First-principles data

| Formula | Space group | Theory | Result |
|---|---|---|---|
| Cs3Ge2Cl9 | P3m1 | r2SCAN+rVV10 | energy of formation -1.70 eV/atom |
| K2UGeO6 | P42/m | DFT (r2SCAN) | bulk over shear modulus 2.15; longitudinal sound speed 4.57 km/s; transverse sound speed 2.45 km/s; mean sound speed 2.74 km/s; Debye temperature 322 K; minimum lattice thermal conductivity 0.82 W/(m K) |
| LaGeI | P-3m1 | r2SCAN+rVV10 | mean Bader basin volume (La) 23.8 Å³; mean Bader basin volume (Ge) 24.5 Å³; mean Bader basin volume (I) 48.7 Å³ |
| chalcopyrite BeGeN₂ | - | r2SCAN shifted to the HSE06 gap | onset of direct absorption at 1 per μm 4.76 eV; theoretical onset above band gap 0.30 eV; onset of direct absorption at 10 per μm 5.49 eV; direct absorption at 589 nm 0.00 per μm; efficiency of an ideal solar cell 0.5 μm thick by direct absorption 0.0 % |
| Rb2CaCl3F | Immm | r2SCAN+rVV10 shifted to the HSE06 gap | refractive index at 589 nm (along a) 1.57; refractive index at 589 nm (along b) 1.60; refractive index at 589 nm (along c) 1.60 |
| Pd8ZnSi2 | C2/m | DFT (r2SCAN) | interband ε2 (3 eV) 11; interband ε2 (5 eV) 5.4 |
| RbNaScF₅ | C2/c | DFT (r2SCAN) | quadrupole coupling size (Na) 2.68 MHz; highest NQR line (Na) 1.34 MHz; field gradient Vzz (Sc) 2.82 ×10²¹ V/m²; field gradient's asymmetry (Sc) 0.04; quadrupole coupling size (Sc) 15.0 MHz; highest NQR line (Sc) 3.21 MHz |
| MnPdCu4 | C2/m | DFT (r2SCAN) | states at the Fermi level per eV per atom of its element (Mn 3d) 0.30; states at the Fermi level per eV per atom of its element (Pd 4d) 0.18; states at the Fermi level per eV per atom of its element (Cu 3d) 0.094 |